{"formula": "Li2Cu2US4", "sg": "C2/m", "xc": "r2SCAN meta-GGA", "hole mass (along b) [m_e]": 0.49, "hole mass (along c) [m_e]": 15}